DFT results

According to r²SCAN, Zr4CN3 [R-3m] (+2.4% biaxial strain in the (0001) plane) has a DOS within ~0.2 eV of EF of 0.299 states/eV per atom.
According to PBEsol, Co3Ni3Sn4TeS3 [Cm] ([010] axis strained by -2.4%, remaining dimensions unchanged) has a DOS within ~0.4 eV of EF of 0.633 states/eV per atom, a strain energy Es of 4.683 meV per atom and a uniaxial tensile stress (negative in compression) of -4.172 GPa.
According to optB88-vdW, ordered MoS0.75Te1.25 [Cm] (-2.4% strain applied along the [010] axis) has an electron band mass of 0.68 m_0.
At the PBEsol level, Ta3Nb4TiC4 [P3m1] shows an atomic volume of 13.6 Å3/atom.
According to WC, NiZn [R-3m] (CuPt-type starting geometry) has a calculated band-gap energy of 0.00 eV.
At the LDA level, YGe2SbTe5 [P3m1] (+1.6% strain applied along the [0001] axis) shows a strain energy Es of 1.274 meV per atom and a uniaxial tensile stress (negative in compression) of 0.962 GPa.
At the SCAN level, a 2D sheet of Mn2AsPS6 shows a highest spin magnetic moment among all atomic sites of 4.026 Bohr magnetons.
According to PBE, Sr2ZrRuO6 [I4/m] (+1.6% strain applied along the [001] axis) has a total magnetic moment per atom of 0.20 μ_B/atom.